PBEsol + non-self-consistent spin-orbit coupling on rescaled r2SCAN geometries run on RhAl (space group Pm-3m), free-standing (110) slab, 0.63 nm thick,, 3 atomic layers, 300 K, current along [001] (remark: not checked against measurements) finished: ballistic conductance per width G/W at -0.2 eV relative to the Fermi level = 6.03 G₀/nm, ballistic conductance per width G/W at -0.1 eV relative to the Fermi level = 6.70 G₀/nm, ballistic conductance per width G/W at +0.1 eV relative to the Fermi level = 6.96 G₀/nm, ballistic conductance per width G/W at +0.2 eV relative to the Fermi level = 7.20 G₀/nm
DFT (r2SCAN) run on MoP (space group P-6m2), free-standing (11-20) slab, 1.78 nm thick,, 11 atomic layers, 300 K, current along [1-100] (remark: not checked against measurements; magnetic here, unlike the bulk, perhaps spuriously; functionals differ widely on its moments) finished: ballistic conductance per width G/W at -0.2 eV relative to the Fermi level = 7.78 G₀/nm, ballistic conductance per width G/W at -0.1 eV relative to the Fermi level = 8.02 G₀/nm, ballistic conductance per width G/W at +0.1 eV relative to the Fermi level = 8.44 G₀/nm, ballistic conductance per width G/W at +0.2 eV relative to the Fermi level = 8.15 G₀/nm
PBEsol on rescaled r2SCAN geometries run on Ir (space group Fm-3m), free-standing (110) slab, 0.41 nm thick,, 3 atomic layers, 300 K, current along [1-10] (remark: not checked against measurements) finished: width-normalized ballistic conductance = 8.57 G₀/nm, ballistic conductance per unit cross-sectional area = 1.63 ×10¹⁵ S/m², bulk-normalized ballistic conductance per area = 0.799, conductivity relative to bulk at the same constant relaxation time = 0.625
PBEsol + non-self-consistent spin-orbit coupling on rescaled r2SCAN geometries run on PtAl (space group P2_13), free-standing (110) slab, 0.69 nm thick,, 12 atomic layers, both faces Al-terminated and cut 0.65 Å above the next Al/Pt layer, 300 K, current along [001] (remark: not checked against measurements) finished: ballistic conductance per width G/W at -0.2 eV relative to the Fermi level = 4.27 G₀/nm, ballistic conductance per width G/W at -0.1 eV relative to the Fermi level = 4.11 G₀/nm, ballistic conductance per width G/W at +0.1 eV relative to the Fermi level = 4.16 G₀/nm, ballistic conductance per width G/W at +0.2 eV relative to the Fermi level = 3.58 G₀/nm
DFT (r2SCAN) run on W (space group Im-3m), free-standing 0.67 nm thick (110) film, 3 atomic layers, with 7 N atoms/nm² adsorbed in an ordered layer on the top face, 300 K, current along [1-1-1] (remark: not checked against measurements) finished: width-normalized ballistic conductance = 7.93 G₀/nm, ballistic conductance per unit cross-sectional area = 0.912 ×10¹⁵ S/m², bulk-normalized ballistic conductance per area = 1.09, conductivity relative to bulk at the same constant relaxation time = 0.666, ballistic conductance relative to the clean film along the same crystal direction = 0.679
RPBE on rescaled r2SCAN geometries run on Mo (space group Im-3m), free-standing (110) slab, 1.34 nm thick,, 6 atomic layers, 300 K, current along [001] (remark: not checked against measurements) finished: width-normalized ballistic conductance = 23.9 G₀/nm, ballistic conductance per unit cross-sectional area = 1.38 ×10¹⁵ S/m², bulk-normalized ballistic conductance per area = 1.10, conductivity relative to bulk at the same constant relaxation time = 0.949
RPBE on rescaled r2SCAN geometries run on TaN (space group P-6m2), free-standing (10-10) slab, 0.51 nm thick,, 4 atomic layers, unlike faces with the top one Ta-terminated, 300 K, current along [0001] (remark: not checked against measurements; a lower magnetic state may have been missed) finished: width-normalized ballistic conductance = 4.46 G₀/nm, ballistic conductance per unit cross-sectional area = 0.673 ×10¹⁵ S/m², bulk-normalized ballistic conductance per area = 24.1, conductivity relative to bulk at the same constant relaxation time = 30.4
DFT (r2SCAN) run on CoSi2 (space group Fm-3m), free-standing 0.75 nm thick (110) film, 4 atomic layers, with 5 H atoms/nm² adsorbed in an ordered layer on the top face, 300 K, current along [1-10] (remark: not checked against measurements) finished: ballistic conductance per width G/W at -0.2 eV relative to the Fermi level = 6.24 G₀/nm, ballistic conductance per width G/W at -0.1 eV relative to the Fermi level = 6.85 G₀/nm, ballistic conductance per width G/W at +0.1 eV relative to the Fermi level = 6.12 G₀/nm, ballistic conductance per width G/W at +0.2 eV relative to the Fermi level = 4.77 G₀/nm
RPBE on rescaled r2SCAN geometries run on Al (space group Fm-3m), free-standing (111) slab, 2.3 nm thick,, 10 atomic layers, 300 K, current along [1-21] (remark: not checked against measurements) finished: ballistic conductance per width G/W at -0.2 eV relative to the Fermi level = 35.7 G₀/nm, ballistic conductance per width G/W at -0.1 eV relative to the Fermi level = 35.7 G₀/nm, ballistic conductance per width G/W at +0.1 eV relative to the Fermi level = 35.4 G₀/nm, ballistic conductance per width G/W at +0.2 eV relative to the Fermi level = 38.2 G₀/nm
DFT (PBEsol) run on CoAl (space group Pm-3m), free-standing 2.96 nm thick (100) film, 21 atomic layers, both faces Al-terminated, 300 K, current along [011] (remark: not checked against measurements) finished: ballistic conductance per width G/W at -0.2 eV relative to the Fermi level = 14.8 G₀/nm, ballistic conductance per width G/W at -0.1 eV relative to the Fermi level = 16.3 G₀/nm, ballistic conductance per width G/W at +0.1 eV relative to the Fermi level = 22.5 G₀/nm, ballistic conductance per width G/W at +0.2 eV relative to the Fermi level = 32.1 G₀/nm
RPBE on rescaled r2SCAN geometries run on Cu (space group Fm-3m), free-standing 0.72 nm thick (100) film, 4 atomic layers, with 7.8 N atoms/nm² adsorbed in an ordered layer on the top face, 300 K, current along [011] (remark: not checked against measurements) finished: ballistic conductance per width G/W at -0.2 eV relative to the Fermi level = 5.25 G₀/nm, ballistic conductance per width G/W at -0.1 eV relative to the Fermi level = 4.98 G₀/nm, ballistic conductance per width G/W at +0.1 eV relative to the Fermi level = 5.17 G₀/nm, ballistic conductance per width G/W at +0.2 eV relative to the Fermi level = 5.33 G₀/nm
PBEsol on rescaled r2SCAN geometries run on Rh (space group Fm-3m), free-standing (111) slab, 1.76 nm thick,, 8 atomic layers, with 8 H atoms/nm² adsorbed in an ordered layer on the top face, 300 K, current along [10-1] (remark: not checked against measurements; functionals differ widely on its moments) finished: ballistic conductance per width G/W at -0.2 eV relative to the Fermi level = 39.6 G₀/nm, ballistic conductance per width G/W at -0.1 eV relative to the Fermi level = 38.2 G₀/nm, ballistic conductance per width G/W at +0.1 eV relative to the Fermi level = 39.0 G₀/nm, ballistic conductance per width G/W at +0.2 eV relative to the Fermi level = 38.0 G₀/nm